Computed values

Task: estimate the TASK on r2SCAN geometries result for the Fd-3m germanium host with bismuth impurities at 3.12% occupancy of the Ge site (1.4×10²¹ cm⁻³) (neutral dopants arranged periodically, fixed undoped r2SCAN cell, without spin-orbit interaction, Ec evaluated at L) (remark: the same calculation in HSE06 missed its lab check; the Fermi level is uncertain; the sampled k-points may miss some valleys).
Answer: Fermi energy EF above the valence-band maximum (VBM) 1.201 eV and optical band gap widening 0.546 eV

Q: What does r2SCAN meta-GGA give for the Fd-3m silicon host with tellurium impurities at 3.12% occupancy of the Si site (1.5×10²¹ cm⁻³) (periodic dopants in charge state q = 0, undoped lattice parameters from r2SCAN, w/o SOC) (remark: the same calculation in HSE06 missed its lab check)?
A: The Fermi energy EF above the valence-band maximum (VBM) is 1.175 eV.

Q: What does LAK on r2SCAN geometries give for heavily doped InGaZnO₄ (R3m) in which 3.1×10²¹ hafnium atoms per cm³ replace 25% of the gallium atoms (gallium and zinc occupying different crystal layers, neutral dopant superlattice, r2SCAN cell parameters of the undoped host, SOC excluded) (remark: the same calculation in HSE06 missed its lab check; the Fermi level is uncertain)?
A: The Fermi energy EF above the valence-band maximum (VBM) is 4.078 eV and the optical band gap widening is 2.105 eV.

Q: What does LAK on r2SCAN geometries give for SnO2 (P42/mnm) with F on 2.08% of the O sites (1.1×10²¹ cm⁻³) (periodic array of neutral dopants, at the undoped r2SCAN lattice, no spin-orbit coupling) (remark: the same calculation in HSE06 missed its lab check)?
A: The Fermi energy EF above the valence-band maximum (VBM) is 3.364 eV, the optical band gap widening is 1.362 eV, the optical effective mass of the conduction electrons is 0.413 m_0 and the unscreened plasma frequency is 1.96 eV.